{"compound": "PdIn6", "space_group": "P4/mmm", "system": "neutral Pd-on-In antisite (site 3 of 3), 28-atom cell", "method": "r2SCAN+D3(BJ)-ATM+SOC", "DOS near E_F (about ±0.4 eV) [states/eV per atom]": 0.402}
{"compound": "tetragonal BiFeO₄", "space_group": "#109", "system": "neutral Bi monovacancy, 36-atom simulation cell", "method": "r²SCAN", "remark": "doubtful: the cells may be in different spin or electronic states, so their differences needn't come from the stated change", "DOS near E_F (about ±0.4 eV) [states/eV per atom]": 0.148, "spin polarization P close to the Fermi level [%]": 2.71, "net spin magnetic moment per cell [Bohr magnetons]": 20.06, "largest on-site spin moment [Bohr magnetons]": 3.152}
{"compound": "trigonal tantalum digermanide", "space_group": "#153", "system": "neutral Ta monovacancy, 27-atom simulation cell", "method": "r²SCAN", "DOS near E_F (about ±0.4 eV) [states/eV per atom]": 0.315}
{"compound": "monoclinic Pt₈LaSr₃", "space_group": "#8", "system": "neutral Pt monovacancy (site 1 of 4), 36-atom simulation cell", "method": "MGGAC", "DOS near E_F (about ±0.4 eV) [states/eV per atom]": 0.539}
{"compound": "orthorhombic Al₈TaTi₃", "space_group": "#38", "system": "Ag substitutional on Ti (site 1 of 3), site fraction 1/9", "method": "r²SCAN", "DOS near E_F (about ±0.4 eV) [states/eV per atom]": 0.396}
{"compound": "trigonal Ga₂PtMg₆", "space_group": "#157", "system": "Pb substitutional on Mg (13-fold site), site fraction 1/36", "method": "r²SCAN", "DOS near E_F (about ±0.4 eV) [states/eV per atom]": 0.340}
{"compound": "tetragonal CoVSrP₂", "space_group": "#119", "method": "r2SCAN+rVV10", "DOS near E_F (about ±0.4 eV) [states/eV per atom]": 0.591, "spin polarization P close to the Fermi level [%]": -11.62, "largest on-site spin moment [Bohr magnetons]": 1.241}
{"compound": "orthorhombic PtCuAuLa", "space_group": "#36", "method": "AM05", "DOS near E_F (about ±0.4 eV) [states/eV per atom]": 0.398}
{"compound": "hexagonal AlGaLa", "space_group": "#194", "method": "LDA", "DOS near E_F (about ±0.4 eV) [states/eV per atom]": 0.671}
{"compound": "Zr2Si", "space_group": "I4/mcm", "system": "Sn substituting for Si, 1 in 8", "method": "HSE06", "DOS near E_F (about ±0.4 eV) [states/eV per atom]": 0.390}
{"compound": "rhombohedral ordered YGa₁.₅Al₁.₅", "space_group": "#166", "method": "SG4", "DOS near E_F (about ±0.4 eV) [states/eV per atom]": 0.356}
{"compound": "rock-salt HfC", "space_group": "Fm-3m", "system": "Pt substituting for Hf, 1 in 16", "method": "r²SCAN", "DOS near E_F (about ±0.4 eV) [states/eV per atom]": 0.122}